First-principles data

## Hf3TiC2As2 (space group P3m1)
r2SCAN results
distance between the nearest titanium and carbon atoms: 2.27 Å
distance between the nearest hafnium and carbon atoms: 2.31 Å
distance between the nearest titanium and arsenic atoms: 2.60 Å
distance between the nearest hafnium and arsenic atoms: 2.71 Å

## Rh2Zn2Al7 (space group C2/m, no. 12)
r2SCAN results
distance between the nearest rhodium and aluminum atoms: 2.43 Å
distance between the nearest zinc and aluminum atoms: 2.67 Å